DFT results

When orthorhombic GaNb in Cmcm, #63 ((010)-plane biaxial strain: -1.5%) is calculated with PBEsol (remark: doubtful: the average over energy may be far from the value at the Fermi level itself, and can even change the other way), the mean density of states in a window of roughly ±0.2 eV centred on EF is 0.261 states/eV per atom.
We ran r²SCAN on cubic AlPtTa in F-43m, #216 and found that its cell volume per atom is 18 Å3/atom.